Simulation summary

According to DD-PBE0 on HSE06 geometries, a complex of a Ca substitutional on Y and a F substitutional on O in C-type Y$_2$O$_3$ (charge -1, spin 1/2, on the Y site with 6 O at a mean 2.28 Å, about C1 symmetry, nucleus: Y with 5 O at 2.22 to 2.33 Å and 1 F at 2.42 Å, 4.0 Å from the atom with the most spin) (remark: hardly checked against measurements for such a metal; the orbital term is left out, and may be large; the isotropic part lacks core polarization) has a ⁸⁹Y isotropic hyperfine coupling constant of -33.3 MHz and an anisotropic ⁸⁹Y hyperfine parameter b (A∥ = a + 2b) of -3.52 MHz.